compound; case; theory; remark; Arrhenius Ea of the reaction from the adsorbed state at 250 °C [eV]; log k (base 10, k in s⁻¹) for the surface reaction from the adsorbed state at 250 °C; lg(k_rev/s⁻¹), T = 250 °C; Arrhenius-form activation energy for release of the gaseous product from the surface at 250 °C [eV]; 250 °C desorption rate constant of the gaseous product, as log10(k/s⁻¹); lg of the reactive collision probability at the surface at 250 °C
non-crystalline SiO₂ with 4.1 surface OH groups per square nanometer; "reaction C2H3O2* + H2 → AcOH + H* at a full inhibitor layer of acetic acid (bound by AcOH + OH* → C2H3O2* + H2O; 3.4 per nm²), at a gas pressure of 10 Pa, in a 1.45 nm² simulation cell"; transition-state theory on optB88-vdW//r2SCAN+rVV10; "r2SCAN+rVV10 missed its lab check on layers' densities and losses; one patch of a glass that a learned potential made; the slab has a lower form"; 1.80; -7.4; 2.2; 0.55; 11.0; -19.6